First-principles data

gaseous MoCl5 in the saturated vapor over solid Mo2Cl10, P-1 phase, molecular solid, 1 formula unit in each primitive cell
functional: r2SCAN+rVV10//rev-vdW-DF2
remark: the same calculation in rev-vdW-DF2 missed its lab check on differences between like compounds; melting and decomposition are ignored; the crystal has an imaginary mode; the crystal's vibrations may need more k-points; the crystal's electronic state is unsure
yi at T_sat(1 Torr): 1

gaseous Cu3(C5HF6N2)3 in the saturated vapor over solid Cu3(C5HF6N2)3 (C5HF6N2 has SMILES FC(F)(F)c1cc(C(F)(F)F)[n-]n1), molecular solid, space group: P-1, formula units per primitive cell: 2
functional: rev-vdW-DF2
remark: this method missed its lab check on differences between like compounds; melting and decomposition are ignored; this method overstates metal-organics' vapor pressures, on average over tenfold; a very soft mode may overstate the entropy and pressure; this functional's sublimation energies depend on the pseudopotentials
yi at T_sat(1 Torr): 1

gaseous In2Br6 in the saturated vapor over solid InBr3, layered structure, space group C2/m, 2 formula units per primitive cell
functional: r2SCAN-D4//rev-vdW-DF2
remark: the same calculation in rev-vdW-DF2 missed its lab check on differences between like compounds; melting and decomposition are ignored; the volume may be wrong, to judge by measurements
yi at T_sat(1 Torr): 0.73

gaseous InC12H27O3 in the saturated vapor over solid In2(OtBu)6, molecular crystal, space group P-1, 1 formula unit per primitive cell, an ordered model of a disordered crystal
functional: r2SCAN-D4//rev-vdW-DF2
remark: the same calculation in rev-vdW-DF2 missed its lab check on differences between like compounds; melting and decomposition are ignored; this method overstates metal-organics' vapor pressures, on average over tenfold; a very soft mode may overstate the entropy and pressure
yi at T_sat(1 Torr): 2.7e-09